compound & symmetry & system & theory & result \\
\hline
Li2Mg12ScAlO16 & P4/mmm & (110) surface & r2SCAN+rVV10 & surface energy σ 1.23 J/m² \\
Ru$_{2}$La$_{4}$Cl & R$\bar{3}$m & - & Meep, on r2SCAN+rVV10 & wire-grid polarizer extinction ratio at 248 nm 20.7 dB; TM transmittance of the wire-grid polarizer at 248 nm 44 % \\
WTa & Imma & - & r2SCAN & mass per unit volume 17.99 g/cc; cohesive energy per atom 8.07 eV/atom; N(E$_{F}$) 0.675 per eV per atom \\
CuRhMg$_{4}$ & P4/mcc & - & r2SCAN & bulk modulus K 60 GPa \\
α-HgI$_{2}$ & P4$_{2}$/nmc & carriers: both & HSE06 & HSE06 conduction-band effective mass in the light-mass direction 0.22 m_e; HSE06 conduction-band effective mass in the heavy-mass direction 0.26 m_e; density of states effective mass for electrons m$_{de}$ with the HSE06 hybrid functional 0.22 m_e; assured conduction-band density of states effective mass at the HSE06 level 0.22 m_e; HSE06 Fermi surface complexity factor for electrons 0.9; assured N$_{v}$*K* for electrons (HSE06) 0.9 \\
InPt$_{2}$Hf$_{2}$As & I$\bar{4}$2d & - & r2SCAN & modulus of elasticity in shear 61 GPa; modulus of elasticity 162 GPa \\
Al$_{3}$In$_{2}$Sb$_{5}$ & I$\bar{4}$m2 & - & r2SCAN+rVV10 & enthalpy of formation -0.22 eV/atom \\
Nd$_{2}$O$_{6}$S & C2/c & - & the Bethe-Salpeter equation (on r2SCAN's bands) & lowest singlet exciton binding energy from the Bethe–Salpeter equation 1.167 eV; energy of the first bright exciton relative to the lowest singlet exciton 0.000 meV; energy of the first non-dark singlet exciton relative to the lowest singlet 0.000 meV; first bright exciton's total oscillator strength 1.47 per nm³; oscillator strength f of the lowest-energy bright exciton, maximized over light polarization 4.4 per nm³; energy of the lowest singlet exciton relative to the lowest triplet 132.1 meV \\